{"formula": "CuS(0001) [P63/mmc] on a BiVO4(110) [C2/c] substrate", "xc": "r2SCAN+rVV10", "minimum atom–atom distance between film and substrate [Å]": 2.05}
{"formula": "Mo3Si(111) [Pm-3n] on a BaMg2P2(0001) [P-3m1] substrate", "xc": "r2SCAN+rVV10", "minimum atom–atom distance between film and substrate [Å]": 2.50, "interface dipole [eV]": 1.23}
{"formula": "YB2(10-10) [P6/mmm] on a RbTbSe2(10-14) [R-3m] substrate", "xc": "r2SCAN+rVV10", "minimum atom–atom distance between film and substrate [Å]": 1.96, "interface dipole [eV]": 1.61}
{"formula": "ZrC(100) [Fm-3m] on a Cu2WS4(001) [I-42m] substrate", "xc": "r2SCAN+rVV10", "minimum atom–atom distance between film and substrate [Å]": 2.96, "interface dipole [eV]": -0.398}
{"formula": "Fm-3m Pt(100) on P-421m AgYTe2(001)", "xc": "r2SCAN+rVV10", "minimum atom–atom distance between film and substrate [Å]": 2.58, "interface dipole [eV]": 1.59}
{"formula": "W(100) [Im-3m] on a MgO(100) [Fm-3m] substrate", "xc": "r2SCAN+rVV10", "minimum atom–atom distance between film and substrate [Å]": 2.36, "interface dipole [eV]": 2.52}
{"formula": "YPd3(100) [Pm-3m] on a RuSe2(100) [Pa-3] substrate", "xc": "r2SCAN+rVV10", "minimum atom–atom distance between film and substrate [Å]": 2.48, "interface dipole [eV]": -1.01}
{"formula": "Au(100) [Fm-3m] on a Cu2ZnGeSe4(001) [I-42m] substrate, fit 2", "xc": "r2SCAN+rVV10", "minimum atom–atom distance between film and substrate [Å]": 2.64, "interface dipole [eV]": 0.684}